r2SCAN run on Ca₅LaN₄ (100) (C2/m), 15.2 Å film finished: nearest-neighbor distance averaged over all atoms = 2.418 Å, vertical distance between the film's topmost and bottommost nuclei = 12.63 Å, minimum nearest-neighbour distance = 2.368 Å
r2SCAN run on Ba₄Mg₃Ag (110) (P4/mmm), 14.8 Å film finished: nearest-neighbor distance averaged over all atoms = 3.584 Å, vertical distance between the film's topmost and bottommost nuclei = 12.51 Å, minimum nearest-neighbour distance = 3.356 Å
PBEsol run on MgMnGe (100) (P4/nmm), 3.8 Å film finished: nearest-neighbor distance averaged over all atoms = 2.502 Å, vertical distance between the film's topmost and bottommost nuclei = 2.202 Å, minimum nearest-neighbour distance = 2.401 Å
r2SCAN run on IrNi₃ (110) (P4/mmm), 11.0 Å film finished: nearest-neighbor distance averaged over all atoms = 2.439 Å, vertical distance between the film's topmost and bottommost nuclei = 9.227 Å, minimum nearest-neighbour distance = 2.375 Å
r2SCAN run on FeCo₄Ni₇ (001) (P1̄), 6.0 Å film finished: nearest-neighbor distance averaged over all atoms = 2.422 Å, vertical distance between the film's topmost and bottommost nuclei = 4.000 Å, minimum nearest-neighbour distance = 2.397 Å
r2SCAN run on KHgSe (001) (C2/m), 14.5 Å film finished: nearest-neighbor distance averaged over all atoms = 2.941 Å, vertical distance between the film's topmost and bottommost nuclei = 11.67 Å, minimum nearest-neighbour distance = 2.749 Å
HSE06 run on alpha-ruthenium tetraphosphide (010) (P2₁/c), 4.7 Å film finished: nearest-neighbor distance averaged over all atoms = 2.210 Å, vertical distance between the film's topmost and bottommost nuclei = 4.082 Å, minimum nearest-neighbour distance = 2.189 Å
r2SCAN run on Y2InN (Cmcm), (001) surface, 4.8 Å film finished: nearest-neighbor distance averaged over all atoms = 2.514 Å, vertical distance between the film's topmost and bottommost nuclei = 2.777 Å, minimum nearest-neighbour distance = 2.261 Å